## Al_Ga accompanied by added H near the interface of an a-SiO2 layer on a-InGaZnO4 (model #2), at a depth of 2.3 Å in amorphous InGaZnO4 from interface 1
HSE06 results
remark: one site in one model; not checked against measurements
binding energy (positive if bound) relative to interstitial H 5.0 Å into the amorphous InGaZnO4 (Fermi level at the VBM of amorphous InGaZnO4): 0.21 eV
binding energy (positive if bound) relative to interstitial H 5.0 Å into the amorphous InGaZnO4 (Fermi level at mid-gap of amorphous InGaZnO4): 0.21 eV
binding energy (positive if bound) relative to interstitial H 5.0 Å into the amorphous InGaZnO4 (Fermi level at the CBM of amorphous InGaZnO4): 0.21 eV